[RPBE//rev-vdW-DF2] reaction TaI5* → TaI4* + I* on Al-terminated Al3Ta(110) precovered with 5.7 I per nm², cell cross-section 1.4 nm^2 (remark: the layer rearranges into a higher form than its reference, and a lower one may exist; no saddle was found on the path; it binds differently on the clean surface): gas-referenced peak energy of the proposed pathway relative to that on the bare surface = 1.96 eV
[RPBE//rev-vdW-DF2] surface reaction MoCl5_ads → MoCl4_ads + Cl_ads on Mo(321) with 7.2 × 10¹⁴ cm⁻² of preadsorbed Cl, cell cross-section 1.11 nm^2 (remark: the barrier may be too high, as the path starts above the reactants' lowest state; the layer rearranges into a higher form than its reference, and a lower one may exist; no saddle was found on the path; the clean surface's value is doubtful): gas-referenced peak energy of the proposed pathway relative to that on the bare surface = 5.76 eV